First-principles data

Within DFT-r2SCAN, Cr2Al [P-3m1] is found to have a volume dependence of the magnetic moment, ∂ln m/∂ln V of 1.57 and a bulk modulus of elasticity of 108 GPa.